Simulation summary

Task: estimate the PBEsol result for Ga2S2Te [I4_1md] (under uniaxial strain of +3% in the [100] direction, other dimensions fixed).
Answer: energy relative to the unstrained structure 3.990 meV atom⁻¹ and uniaxial stress (+ tensile, − compressive) 1.663 GPa

Task: estimate the r2SCAN result for the beryllium magnesium telluride BeMg3Te4 [Cm] (-0.5% strain applied along the [010] axis).
Answer: energy relative to the unstrained structure 0.113 meV atom⁻¹ and uniaxial stress (+ tensile, − compressive) -0.237 GPa

Task: estimate the GFN1-xTB (tight binding) result for 2H-AlP (+1% biaxial strain parallel to (0001)).
Answer: energy relative to the unstrained structure 2.032 meV atom⁻¹ and average of the two in-plane principal stresses (tension taken as positive) 1.448 GPa

Task: estimate the r2SCAN result for MgCN2 [R-3m] (-2% biaxial strain in the (0001) plane).
Answer: energy relative to the unstrained structure 5.252 meV atom⁻¹ and average of the two in-plane principal stresses (tension taken as positive) -4.024 GPa

Task: estimate the vdW-DF-cx result for zinc-blende SiGe (sheared by +3% between the [001] and [110] axes).
Answer: energy relative to the unstrained structure 4.160 meV atom⁻¹ and shearing stress 2.035 GPa

Q: What does PET-OMat-S (machine-learned potential) give for Cd4Co intermetallic [I4/m] (+0.75% biaxial strain parallel to (001))?
A: The energy relative to the unstrained structure is 0.292 meV atom⁻¹ and the average of the two in-plane principal stresses (tension taken as positive) is 0.305 GPa.

Task: estimate the PBEsol result for the lithium rhodium fluoride LiRhF4 [Cmmm] (+1.2% strain applied along the [010] axis).
Answer: energy relative to the unstrained structure 0.153 meV atom⁻¹ and uniaxial stress (+ tensile, − compressive) 0.350 GPa

Task: estimate the PET-MAD-S 1.6 (machine-learned potential) result for the silver tin telluride AgSn2Te3 [Immm] (under uniaxial strain of +3% in the [010] direction, other dimensions fixed).
Answer: energy relative to the unstrained structure 6.637 meV atom⁻¹ and uniaxial stress (+ tensile, − compressive) 2.223 GPa